Calculated properties

* C3Si2Zr in Imm2: LDA hole mass (harmonic mean over directions) 0.806 m_e
* ordered Zr0.5Ti0.5V5 in C2/m: HSE06 (remark: doubtful: it includes the strain energy of another functional's geometry) formation energy 0.1 eV per atom